Simulation summary

We ran Stillinger-Weber (force field) on Cd2ZnS2Se (P3m1) (remark: without LO-TO splitting) and found that its highest optical phonon frequency at Γ is 422 1/cm.